We ran GGA-PBEsol on Mn3N [P6322, hexagonal] (biaxially strained by +1.6% in the (10-10) plane) (remark: doubtful) and found that its volume per atom is 9.6 Å3/atom.

When Ti2AuNiCu2In2 [P-4m2, tetragonal] is calculated with HSE, the calculated electronic band gap is 0.00 eV.

We ran GGA-PBEsol on Ba2Bi2O5 [Ima2] (-3% biaxial strain in the (001) plane) and found that its volume per atom is 18.6 Å3/atom.

We ran r²SCAN on IrSiP [Pmn21] (+1.5% biaxial strain in the (010) plane) and found that its energy relative to the unstrained structure is 7.614 meV/atom and its avg. in-plane stress (+ = tension) is 5.277 GPa.

We ran vdW-DF3-opt1 on A15 Nb and found that its DOS near EF (about ±0.2 eV) is 1.441 states/eV per atom.

We ran GGA-PBEsol on Ta3Nb2Fe [Cmmm] (no spin) and found that its DOS near EF (about ±0.4 eV) is 0.944 states/eV per atom and its energy relative to the ferromagnetically initialized state is 2.63 meV per Fe atom.

We ran PET-OMat-S (machine-learned potential) on SbFeO3 [Pnma, orthorhombic] (remark: not the ground state) and found that its incompressibility is 140 GPa.

We ran GGA-PBEsol on MgFeSn [P4/nmm, tetragonal] (↑↓↑↓ spin order) and found that its magnetization M is 0.00 Bohr magnetons per atom.

We ran GGA-PBEsol on Ca2SbTaO6 [R-3, rhombohedral] (under 6 GPa) and found that its calculated electronic band gap is 1.27 eV.

When Hf3Cr2C2N3 [R3m] is calculated with MACE-MPA-0 (machine-learned potential), the lowest zone-center optical phonon frequency (negative if imaginary) is -59.54 cm^-1.

When KMnBiCl6 [P312, trigonal] is calculated with GGA-PBEsol, the volume per atom is 29.9 Å3/atom.

We ran GGA-PBEsol on Nb3CrAl2C2 [P3m1, trigonal] and found that its volume per atom is 13.5 Å3/atom.